Calculations on a (001) slab of La₄Sb₃Te (I4/mmm) with r²SCAN yield a H₂ adsorption energy ΔE_ads in the molecular state from r2SCAN of -0.13 eV.
Calculations on KNaTeO₃ (P-3) with HSE yield a computed Eg^dir of 5.00 eV and a computed band gap with SOC of 4.68 eV.
With the study of adsorption in HSE06+D4 (starting from r2SCAN's structures), we obtain for a (101) slab of zinc molybdenum oxide (Zn₃Mo₂O₉) (P2₁/m) an adsorption energy E_ads of OH calculated using HSE06 with the D4 dispersion correction of 2.26 eV.
With r²SCAN, we obtain for a (11-22) slab of gadolinium cobalt boride (GdCo₃B₂) (P6/mmm) a workfunction of 3.75 eV.
Calculations on Ti₄SiN₃ (P6₃/mmc) with r²SCAN yield a fully quasi-harmonic mean linear thermal expansivity at T = 300 K computed with r2SCAN of 7.8 ppm/K and a percentage of the positive CTE contribution offset by negative-Grüneisen modes at 300 K (r2SCAN) of 0.00 %.
Calculations on a (10-11) slab of aluminum titanium nitride (Al₂Ti₅N₃) (R-3m) with r²SCAN yield a specific surface energy of 2.05 J m-2.
Calculations on erbium silver telluride (ErAgTe₂) (P-42₁m) with HSE yield an E_form of -1.10 eV atom⁻¹.
Calculations on the (210) surface of ScPd4Au4 (I4/mmm) with r²SCAN yield a specific surface energy of 1.41 J m-2.
Calculations on GaPb₄ intermetallic (I4/m) with r²SCAN yield a total magnetic moment per atom of 0.00 μB per atom.
With r²SCAN, we obtain for Ba2TaO4 (I4/mmm) an E_form of -3.05 eV atom⁻¹.
Calculations on Na2PdSe2 (Cmc21) with r2SCANh yield a total magnetic moment per atom of 0.00 μB per atom.
With r²SCAN, we obtain for Ti2Co21B6 (Fm-3m) a maximum local magnetic moment of 2.11 Bohr magnetons, a magnetic polarization J of 1.06 T, a modulus of the electron spin polarization P(EF) of 47 % and an energy gain of the FM state over the most stable alternative spin configuration of 19 meV per magnetic atom.